The recoil ejection of Cu from the surface of (111) surface of copper, initially bare, with 4.6 oxygen atoms added per square nanometer (out-of-plane outward kick to Cu, recoil energy 6.947 eV, surface bonds 9 Cu-Cu and 1 Cu-O, 1.10 Å below the highest atom, 0.66 nm² cell, T 0 K, one MD run) was studied in r2SCAN molecular dynamics, where its surface-normal KE of Cu (t = 104.3 fs) equals 1.40 eV and its surface-normal KE of Cu (t = 134.3 fs) equals 0.52 eV.